transition-state theory on RPBE-D3(0) on r2SCAN+rVV10 geometries gives one Ne atom on free-standing monolayer 1H-MoS2 with a vacancy of one Mo and three of its S neighbours (cut from the upper face) (remark: not checked against measurements; the defect has reconstructed, with an atom moved to another site; rough, by a factor of ten or more; no tunnelling) a decadic logarithm of the sheet penetration rate (s⁻¹ per opening, from free gas at 1 bar, 25 °C) of -43.3 and a decadic logarithm of the sheet penetration rate (s⁻¹ per opening, from free gas at 1 bar, 400 °C) of -15.6.

HSE06 predicts that the F$_{\mathrm{O}}$-Ti$_{\mathrm{Hf}}$ associate in polar orthorhombic HfO$_{2}$ (No. 29) (charge 0, spin 1/2, on the O site with 3 Hf at a mean 2.10 Å, about C1 symmetry, nucleus: F with 1 Ti at 2.15 Å and 2 Hf at 2.26 to 2.27 Å, part of the defect, 2.15 Å from the atom with the most spin) (remark: the electron may be partly the host's own; in a test radical the isotropic part was over 25% off the all-electron value) has a Fermi contact hyperfine constant for ¹⁹F of -3.01 MHz and an axial component b of the fluorine-19 hyperfine interaction (A∥ = a$_{iso}$ + 2b) of 10.7 MHz.

r2SCAN on r2SCAN+rVV10 geometries predicts that a C atom (bonded to H and 2 C, and to Ru of the surface; C-C 1.44 to 1.46 Å, C-surface Ru 2.24 Å) of intact adsorbed Ru(acac)3 on bare Ru(0001) surface (coverage 0.63 per nm²) (remark: partly dissociated, with a bond stretched by over 18%) has a net Bader charge of the carbon atom in the ground state of -0.13 e, a q$_{Bader}$(C) with the core hole (hole charge included) of -1.19 e and a core-hole-induced increase in the adsorbate's Bader electron count (overestimates CT) of 0.87.

harmonic transition-state theory on optB88-vdW//rev-vdW-DF2 predicts that the reaction MoI4* → MoI3* + I* on Si-terminated Mo3Si(110) precovered with 14.8 H per nm² (1.35 nm² cell) (remark: the same calculation in rev-vdW-DF2 missed its lab check on clean surfaces' barriers; the layer rearranges into a higher form than its reference, and a lower one may exist; may be too fast, as any rise to the separated fragments isn't counted) has a log10 of the reactive uptake coefficient at 300 °C, excluding site blocking by the layer of 0.0.